Calculated properties

Task: estimate the r²SCAN result for GaAlGeSiAs2 (Pmn2_1, #31).
Answer: phononic thermal conductivity κ_ph parallel to the crystallographic a axis at 300 K from the BTE at the r2SCAN level 45.02 W m⁻¹ K⁻¹, phonon thermal conductivity along b at 300 K from r²SCAN Boltzmann transport calculations 35.13 W m⁻¹ K⁻¹, lattice contribution to the c-axis thermal conductivity at 300 K from Boltzmann transport theory at the r2SCAN level 35.93 W m⁻¹ K⁻¹, phonon mean-free-path at a normalised accumulated thermal conductivity of 0.5 at 300 K (Peierls–Boltzmann equation, r²SCAN) 348.1 nm, average lattice thermal conductivity κ_L at 300 K without isotope scattering (Boltzmann transport equation, r2SCAN) 40.76 W m⁻¹ K⁻¹ and 4-phonon to total scattering rate ratio for heat-carrying modes (phonon BTE, r2SCAN, 300 K) 9.2 %

Task: estimate the r²SCAN result for orthorhombic-I ZrO2 (Pbca).
Answer: phononic thermal conductivity κ_ph parallel to the crystallographic a axis at 300 K from the BTE at the r2SCAN level 11.76 W m⁻¹ K⁻¹, phonon thermal conductivity along b at 300 K from r²SCAN Boltzmann transport calculations 9.39 W m⁻¹ K⁻¹, lattice contribution to the c-axis thermal conductivity at 300 K from Boltzmann transport theory at the r2SCAN level 11.46 W m⁻¹ K⁻¹, phonon mean-free-path at a normalised accumulated thermal conductivity of 0.5 at 300 K (Peierls–Boltzmann equation, r²SCAN) 46.3 nm, average lattice thermal conductivity κ_L at 300 K without isotope scattering (Boltzmann transport equation, r2SCAN) 11.02 W m⁻¹ K⁻¹ and 4-phonon to total scattering rate ratio for heat-carrying modes (phonon BTE, r2SCAN, 300 K) 2.4 %
Measurements on ZrO2 (fluorite, Fm-3m) find a thermal conductivity of 2.1 W/(m K). Measurements on ZrO2 (phase not stated) find a thermal conductivity of 2 W/(m K) (typical value).

Task: estimate the r²SCAN+rVV10 result for MgHgSn2As4 (I-4, #82).
Answer: phononic thermal conductivity κ_ph parallel to the crystallographic a axis at 300 K from the BTE at the r2SCAN level 2.57 W m⁻¹ K⁻¹, phonon thermal conductivity along b at 300 K from r²SCAN Boltzmann transport calculations 2.57 W m⁻¹ K⁻¹, lattice contribution to the c-axis thermal conductivity at 300 K from Boltzmann transport theory at the r2SCAN level 2.09 W m⁻¹ K⁻¹, phonon mean-free-path at a normalised accumulated thermal conductivity of 0.5 at 300 K (Peierls–Boltzmann equation, r²SCAN) 73.2 nm, average lattice thermal conductivity κ_L at 300 K without isotope scattering (Boltzmann transport equation, r2SCAN) 2.43 W m⁻¹ K⁻¹ and 4-phonon to total scattering rate ratio for heat-carrying modes (phonon BTE, r2SCAN, 300 K) 25.1 %

Task: estimate the r²SCAN result for α-trizinc diphosphate.
Answer: phononic thermal conductivity κ_ph parallel to the crystallographic a axis at 300 K from the BTE at the r2SCAN level 2.55 W m⁻¹ K⁻¹, phonon thermal conductivity along b at 300 K from r²SCAN Boltzmann transport calculations 2.42 W m⁻¹ K⁻¹, lattice contribution to the c-axis thermal conductivity at 300 K from Boltzmann transport theory at the r2SCAN level 1.79 W m⁻¹ K⁻¹, phonon mean-free-path at a normalised accumulated thermal conductivity of 0.5 at 300 K (Peierls–Boltzmann equation, r²SCAN) 18.3 nm, average lattice thermal conductivity κ_L at 300 K without isotope scattering (Boltzmann transport equation, r2SCAN) 2.21 W m⁻¹ K⁻¹ and 4-phonon to total scattering rate ratio for heat-carrying modes (phonon BTE, r2SCAN, 300 K) 27.0 %

Q: What does r²SCAN+rVV10 give for ordered SiTe0.5S1.5 (P2_1/c, #14)?
A: The phononic thermal conductivity κ_ph parallel to the crystallographic a axis at 300 K from the BTE at the r2SCAN level is 0.54 W m⁻¹ K⁻¹, the phonon thermal conductivity along b at 300 K from r²SCAN Boltzmann transport calculations is 1.99 W m⁻¹ K⁻¹, the lattice contribution to the c-axis thermal conductivity at 300 K from Boltzmann transport theory at the r2SCAN level is 4.44 W m⁻¹ K⁻¹, the phonon mean-free-path at a normalised accumulated thermal conductivity of 0.5 at 300 K (Peierls–Boltzmann equation, r²SCAN) is 14.9 nm, the average lattice thermal conductivity κ_L at 300 K without isotope scattering (Boltzmann transport equation, r2SCAN) is 2.31 W m⁻¹ K⁻¹ and the 4-phonon to total scattering rate ratio for heat-carrying modes (phonon BTE, r2SCAN, 300 K) is 13.5 %.

Q: What does r²SCAN+rVV10 give for Zn7CoTe8 (Pmm2) (remark: without scattering by spins)?
A: The phononic thermal conductivity κ_ph parallel to the crystallographic a axis at 300 K from the BTE at the r2SCAN level is 19.87 W m⁻¹ K⁻¹, the phonon thermal conductivity along b at 300 K from r²SCAN Boltzmann transport calculations is 18.83 W m⁻¹ K⁻¹, the lattice contribution to the c-axis thermal conductivity at 300 K from Boltzmann transport theory at the r2SCAN level is 18.40 W m⁻¹ K⁻¹, the average lattice thermal conductivity κ_L at 300 K without isotope scattering (Boltzmann transport equation, r2SCAN) is 19.70 W m⁻¹ K⁻¹ and the κ_L along the highest-κ direction at 300 K (r2SCAN, BTE) is 19.87 W m⁻¹ K⁻¹.

Q: What does r²SCAN give for Pd3SnO8 (Pm)?
A: The phononic thermal conductivity κ_ph parallel to the crystallographic a axis at 300 K from the BTE at the r2SCAN level is 20.39 W m⁻¹ K⁻¹, the phonon thermal conductivity along b at 300 K from r²SCAN Boltzmann transport calculations is 67.94 W m⁻¹ K⁻¹, the lattice contribution to the c-axis thermal conductivity at 300 K from Boltzmann transport theory at the r2SCAN level is 23.53 W m⁻¹ K⁻¹, the phonon mean-free-path at a normalised accumulated thermal conductivity of 0.5 at 300 K (Peierls–Boltzmann equation, r²SCAN) is 96.5 nm, the average lattice thermal conductivity κ_L at 300 K without isotope scattering (Boltzmann transport equation, r2SCAN) is 39.67 W m⁻¹ K⁻¹ and the 4-phonon to total scattering rate ratio for heat-carrying modes (phonon BTE, r2SCAN, 300 K) is 3.7 %.

Task: estimate the r²SCAN result for CuAu-type copper indium disulfide.
Answer: phononic thermal conductivity κ_ph parallel to the crystallographic a axis at 300 K from the BTE at the r2SCAN level 10.00 W m⁻¹ K⁻¹, phonon thermal conductivity along b at 300 K from r²SCAN Boltzmann transport calculations 10.00 W m⁻¹ K⁻¹, lattice contribution to the c-axis thermal conductivity at 300 K from Boltzmann transport theory at the r2SCAN level 8.54 W m⁻¹ K⁻¹, phonon mean-free-path at a normalised accumulated thermal conductivity of 0.5 at 300 K (Peierls–Boltzmann equation, r²SCAN) 174.9 nm, average lattice thermal conductivity κ_L at 300 K without isotope scattering (Boltzmann transport equation, r2SCAN) 9.57 W m⁻¹ K⁻¹ and 4-phonon to total scattering rate ratio for heat-carrying modes (phonon BTE, r2SCAN, 300 K) 22.8 %
As measured, CuInS2 (chalcopyrite, I-42d) has a thermal conductivity of 0.037 W/(cm K).

Q: What does r²SCAN give for hexagonal tungsten bronze-type aluminium trifluoride?
A: The phononic thermal conductivity κ_ph parallel to the crystallographic a axis at 300 K from the BTE at the r2SCAN level is 10.07 W m⁻¹ K⁻¹, the phonon thermal conductivity along b at 300 K from r²SCAN Boltzmann transport calculations is 8.71 W m⁻¹ K⁻¹, the lattice contribution to the c-axis thermal conductivity at 300 K from Boltzmann transport theory at the r2SCAN level is 13.40 W m⁻¹ K⁻¹, the phonon mean-free-path at a normalised accumulated thermal conductivity of 0.5 at 300 K (Peierls–Boltzmann equation, r²SCAN) is 9.3 nm, the average lattice thermal conductivity κ_L at 300 K without isotope scattering (Boltzmann transport equation, r2SCAN) is 10.73 W m⁻¹ K⁻¹ and the 4-phonon to total scattering rate ratio for heat-carrying modes (phonon BTE, r2SCAN, 300 K) is 9.0 %.
When AlF3 (phase not stated) is measured, the thermal conductivity is 0.31 W/(m K) (cross-plane, 0.194-0.544 um film on sapphire).

Task: estimate the r²SCAN result for β-NaFeO2-type zinc germanium dinitride.
Answer: phononic thermal conductivity κ_ph parallel to the crystallographic a axis at 300 K from the BTE at the r2SCAN level 60.82 W m⁻¹ K⁻¹, phonon thermal conductivity along b at 300 K from r²SCAN Boltzmann transport calculations 62.92 W m⁻¹ K⁻¹, lattice contribution to the c-axis thermal conductivity at 300 K from Boltzmann transport theory at the r2SCAN level 65.20 W m⁻¹ K⁻¹, phonon mean-free-path at a normalised accumulated thermal conductivity of 0.5 at 300 K (Peierls–Boltzmann equation, r²SCAN) 450.8 nm, average lattice thermal conductivity κ_L at 300 K without isotope scattering (Boltzmann transport equation, r2SCAN) 68.01 W m⁻¹ K⁻¹ and 4-phonon to total scattering rate ratio for heat-carrying modes (phonon BTE, r2SCAN, 300 K) 3.6 %

Q: What does r²SCAN+rVV10 give for CaLa2Te4 (I-42d)?
A: The phononic thermal conductivity κ_ph parallel to the crystallographic a axis at 300 K from the BTE at the r2SCAN level is 0.98 W m⁻¹ K⁻¹, the phonon thermal conductivity along b at 300 K from r²SCAN Boltzmann transport calculations is 0.98 W m⁻¹ K⁻¹, the lattice contribution to the c-axis thermal conductivity at 300 K from Boltzmann transport theory at the r2SCAN level is 1.01 W m⁻¹ K⁻¹, the phonon mean-free-path at a normalised accumulated thermal conductivity of 0.5 at 300 K (Peierls–Boltzmann equation, r²SCAN) is 9.1 nm, the average lattice thermal conductivity κ_L at 300 K without isotope scattering (Boltzmann transport equation, r2SCAN) is 1.00 W m⁻¹ K⁻¹ and the 4-phonon to total scattering rate ratio for heat-carrying modes (phonon BTE, r2SCAN, 300 K) is 12.8 %.

Task: estimate the r²SCAN result for BeSnP2 (Pna2_1, #33).
Answer: phononic thermal conductivity κ_ph parallel to the crystallographic a axis at 300 K from the BTE at the r2SCAN level 31.48 W m⁻¹ K⁻¹, phonon thermal conductivity along b at 300 K from r²SCAN Boltzmann transport calculations 32.74 W m⁻¹ K⁻¹, lattice contribution to the c-axis thermal conductivity at 300 K from Boltzmann transport theory at the r2SCAN level 31.22 W m⁻¹ K⁻¹, phonon mean-free-path at a normalised accumulated thermal conductivity of 0.5 at 300 K (Peierls–Boltzmann equation, r²SCAN) 448.6 nm, average lattice thermal conductivity κ_L at 300 K without isotope scattering (Boltzmann transport equation, r2SCAN) 36.65 W m⁻¹ K⁻¹ and 4-phonon to total scattering rate ratio for heat-carrying modes (phonon BTE, r2SCAN, 300 K) 6.6 %

Q: What does r²SCAN give for Bi4Ta2O11 (P-1, #2)?
A: The phononic thermal conductivity κ_ph parallel to the crystallographic a axis at 300 K from the BTE at the r2SCAN level is 1.47 W m⁻¹ K⁻¹, the phonon thermal conductivity along b at 300 K from r²SCAN Boltzmann transport calculations is 1.92 W m⁻¹ K⁻¹, the lattice contribution to the c-axis thermal conductivity at 300 K from Boltzmann transport theory at the r2SCAN level is 1.30 W m⁻¹ K⁻¹, the phonon mean-free-path at a normalised accumulated thermal conductivity of 0.5 at 300 K (Peierls–Boltzmann equation, r²SCAN) is 11.8 nm, the average lattice thermal conductivity κ_L at 300 K without isotope scattering (Boltzmann transport equation, r2SCAN) is 1.56 W m⁻¹ K⁻¹ and the 4-phonon to total scattering rate ratio for heat-carrying modes (phonon BTE, r2SCAN, 300 K) is 14.5 %.

Q: What does r²SCAN+rVV10 give for Bi2TeS2 (R3m, #160)?
A: The phononic thermal conductivity κ_ph parallel to the crystallographic a axis at 300 K from the BTE at the r2SCAN level is 2.11 W m⁻¹ K⁻¹, the phonon thermal conductivity along b at 300 K from r²SCAN Boltzmann transport calculations is 2.11 W m⁻¹ K⁻¹, the lattice contribution to the c-axis thermal conductivity at 300 K from Boltzmann transport theory at the r2SCAN level is 0.82 W m⁻¹ K⁻¹, the phonon mean-free-path at a normalised accumulated thermal conductivity of 0.5 at 300 K (Peierls–Boltzmann equation, r²SCAN) is 41.1 nm, the average lattice thermal conductivity κ_L at 300 K without isotope scattering (Boltzmann transport equation, r2SCAN) is 1.68 W m⁻¹ K⁻¹ and the 4-phonon to total scattering rate ratio for heat-carrying modes (phonon BTE, r2SCAN, 300 K) is 8.0 %.

Task: estimate the r²SCAN+rVV10 result for SnGeSeS (P21/m).
Answer: phononic thermal conductivity κ_ph parallel to the crystallographic a axis at 300 K from the BTE at the r2SCAN level 2.15 W m⁻¹ K⁻¹, phonon thermal conductivity along b at 300 K from r²SCAN Boltzmann transport calculations 5.85 W m⁻¹ K⁻¹, lattice contribution to the c-axis thermal conductivity at 300 K from Boltzmann transport theory at the r2SCAN level 1.02 W m⁻¹ K⁻¹, phonon mean-free-path at a normalised accumulated thermal conductivity of 0.5 at 300 K (Peierls–Boltzmann equation, r²SCAN) 20.0 nm, average lattice thermal conductivity κ_L at 300 K without isotope scattering (Boltzmann transport equation, r2SCAN) 3.09 W m⁻¹ K⁻¹ and 4-phonon to total scattering rate ratio for heat-carrying modes (phonon BTE, r2SCAN, 300 K) 10.3 %

Task: estimate the r²SCAN+rVV10 result for Ba9Cd4Sb8Te (Pmc2_1, #26).
Answer: phononic thermal conductivity κ_ph parallel to the crystallographic a axis at 300 K from the BTE at the r2SCAN level 0.70 W m⁻¹ K⁻¹, phonon thermal conductivity along b at 300 K from r²SCAN Boltzmann transport calculations 0.34 W m⁻¹ K⁻¹, lattice contribution to the c-axis thermal conductivity at 300 K from Boltzmann transport theory at the r2SCAN level 0.35 W m⁻¹ K⁻¹, phonon mean-free-path at a normalised accumulated thermal conductivity of 0.5 at 300 K (Peierls–Boltzmann equation, r²SCAN) 11.1 nm, average lattice thermal conductivity κ_L at 300 K without isotope scattering (Boltzmann transport equation, r2SCAN) 0.47 W m⁻¹ K⁻¹ and 4-phonon to total scattering rate ratio for heat-carrying modes (phonon BTE, r2SCAN, 300 K) 18.6 %

Task: estimate the r²SCAN result for LaMg2NbN4 (Pmn2_1, #31).
Answer: phononic thermal conductivity κ_ph parallel to the crystallographic a axis at 300 K from the BTE at the r2SCAN level 11.91 W m⁻¹ K⁻¹, phonon thermal conductivity along b at 300 K from r²SCAN Boltzmann transport calculations 5.58 W m⁻¹ K⁻¹, lattice contribution to the c-axis thermal conductivity at 300 K from Boltzmann transport theory at the r2SCAN level 8.45 W m⁻¹ K⁻¹, phonon mean-free-path at a normalised accumulated thermal conductivity of 0.5 at 300 K (Peierls–Boltzmann equation, r²SCAN) 114.9 nm, average lattice thermal conductivity κ_L at 300 K without isotope scattering (Boltzmann transport equation, r2SCAN) 8.74 W m⁻¹ K⁻¹ and 4-phonon to total scattering rate ratio for heat-carrying modes (phonon BTE, r2SCAN, 300 K) 3.6 %

Q: What does r²SCAN give for ScSbO4 (Pnc2, #30)?
A: The phononic thermal conductivity κ_ph parallel to the crystallographic a axis at 300 K from the BTE at the r2SCAN level is 16.99 W m⁻¹ K⁻¹, the phonon thermal conductivity along b at 300 K from r²SCAN Boltzmann transport calculations is 19.00 W m⁻¹ K⁻¹, the lattice contribution to the c-axis thermal conductivity at 300 K from Boltzmann transport theory at the r2SCAN level is 18.01 W m⁻¹ K⁻¹, the phonon mean-free-path at a normalised accumulated thermal conductivity of 0.5 at 300 K (Peierls–Boltzmann equation, r²SCAN) is 71.0 nm, the average lattice thermal conductivity κ_L at 300 K without isotope scattering (Boltzmann transport equation, r2SCAN) is 18.08 W m⁻¹ K⁻¹ and the 4-phonon to total scattering rate ratio for heat-carrying modes (phonon BTE, r2SCAN, 300 K) is 2.1 %.

Q: What does r²SCAN give for Cs3SrSiS4I (C2/c, #15)?
A: The phononic thermal conductivity κ_ph parallel to the crystallographic a axis at 300 K from the BTE at the r2SCAN level is 0.17 W m⁻¹ K⁻¹, the phonon thermal conductivity along b at 300 K from r²SCAN Boltzmann transport calculations is 0.24 W m⁻¹ K⁻¹, the lattice contribution to the c-axis thermal conductivity at 300 K from Boltzmann transport theory at the r2SCAN level is 0.21 W m⁻¹ K⁻¹, the phonon mean-free-path at a normalised accumulated thermal conductivity of 0.5 at 300 K (Peierls–Boltzmann equation, r²SCAN) is 0.9 nm, the average lattice thermal conductivity κ_L at 300 K without isotope scattering (Boltzmann transport equation, r2SCAN) is 0.21 W m⁻¹ K⁻¹ and the 4-phonon to total scattering rate ratio for heat-carrying modes (phonon BTE, r2SCAN, 300 K) is 23.7 %.

Task: estimate the r²SCAN+rVV10 result for InSiS3 (P-31m, #162).
Answer: phononic thermal conductivity κ_ph parallel to the crystallographic a axis at 300 K from the BTE at the r2SCAN level 6.88 W m⁻¹ K⁻¹, phonon thermal conductivity along b at 300 K from r²SCAN Boltzmann transport calculations 6.88 W m⁻¹ K⁻¹, lattice contribution to the c-axis thermal conductivity at 300 K from Boltzmann transport theory at the r2SCAN level 2.13 W m⁻¹ K⁻¹, phonon mean-free-path at a normalised accumulated thermal conductivity of 0.5 at 300 K (Peierls–Boltzmann equation, r²SCAN) 93.2 nm, average lattice thermal conductivity κ_L at 300 K without isotope scattering (Boltzmann transport equation, r2SCAN) 5.33 W m⁻¹ K⁻¹ and 4-phonon to total scattering rate ratio for heat-carrying modes (phonon BTE, r2SCAN, 300 K) 6.0 %

Task: estimate the r²SCAN result for MgAl2GeN4 (I-42m, #121).
Answer: phononic thermal conductivity κ_ph parallel to the crystallographic a axis at 300 K from the BTE at the r2SCAN level 93.58 W m⁻¹ K⁻¹, phonon thermal conductivity along b at 300 K from r²SCAN Boltzmann transport calculations 93.58 W m⁻¹ K⁻¹, lattice contribution to the c-axis thermal conductivity at 300 K from Boltzmann transport theory at the r2SCAN level 89.98 W m⁻¹ K⁻¹, phonon mean-free-path at a normalised accumulated thermal conductivity of 0.5 at 300 K (Peierls–Boltzmann equation, r²SCAN) 192.2 nm, average lattice thermal conductivity κ_L at 300 K without isotope scattering (Boltzmann transport equation, r2SCAN) 104.70 W m⁻¹ K⁻¹ and 4-phonon to total scattering rate ratio for heat-carrying modes (phonon BTE, r2SCAN, 300 K) 1.5 %

Q: What does r²SCAN+rVV10 give for ordered In0.25Al0.75Sb (P-43m, #215)?
A: The phononic thermal conductivity κ_ph parallel to the crystallographic a axis at 300 K from the BTE at the r2SCAN level is 20.96 W m⁻¹ K⁻¹, the phonon thermal conductivity along b at 300 K from r²SCAN Boltzmann transport calculations is 20.96 W m⁻¹ K⁻¹, the lattice contribution to the c-axis thermal conductivity at 300 K from Boltzmann transport theory at the r2SCAN level is 20.96 W m⁻¹ K⁻¹, the phonon mean-free-path at a normalised accumulated thermal conductivity of 0.5 at 300 K (Peierls–Boltzmann equation, r²SCAN) is 299.5 nm, the average lattice thermal conductivity κ_L at 300 K without isotope scattering (Boltzmann transport equation, r2SCAN) is 21.22 W m⁻¹ K⁻¹ and the 4-phonon to total scattering rate ratio for heat-carrying modes (phonon BTE, r2SCAN, 300 K) is 15.7 %.

Q: What does r²SCAN+rVV10 give for YGeSbTe4 (P2_1/m, #11)?
A: The phononic thermal conductivity κ_ph parallel to the crystallographic a axis at 300 K from the BTE at the r2SCAN level is 2.70 W m⁻¹ K⁻¹, the phonon thermal conductivity along b at 300 K from r²SCAN Boltzmann transport calculations is 3.01 W m⁻¹ K⁻¹, the lattice contribution to the c-axis thermal conductivity at 300 K from Boltzmann transport theory at the r2SCAN level is 0.86 W m⁻¹ K⁻¹, the phonon mean-free-path at a normalised accumulated thermal conductivity of 0.5 at 300 K (Peierls–Boltzmann equation, r²SCAN) is 26.1 nm, the average lattice thermal conductivity κ_L at 300 K without isotope scattering (Boltzmann transport equation, r2SCAN) is 2.19 W m⁻¹ K⁻¹ and the 4-phonon to total scattering rate ratio for heat-carrying modes (phonon BTE, r2SCAN, 300 K) is 7.0 %.

Task: estimate the r²SCAN result for Zn2PtO4 (P2/c, #13).
Answer: phononic thermal conductivity κ_ph parallel to the crystallographic a axis at 300 K from the BTE at the r2SCAN level 16.51 W m⁻¹ K⁻¹, phonon thermal conductivity along b at 300 K from r²SCAN Boltzmann transport calculations 16.49 W m⁻¹ K⁻¹, lattice contribution to the c-axis thermal conductivity at 300 K from Boltzmann transport theory at the r2SCAN level 18.50 W m⁻¹ K⁻¹, phonon mean-free-path at a normalised accumulated thermal conductivity of 0.5 at 300 K (Peierls–Boltzmann equation, r²SCAN) 178.4 nm, average lattice thermal conductivity κ_L at 300 K without isotope scattering (Boltzmann transport equation, r2SCAN) 17.28 W m⁻¹ K⁻¹ and 4-phonon to total scattering rate ratio for heat-carrying modes (phonon BTE, r2SCAN, 300 K) 4.8 %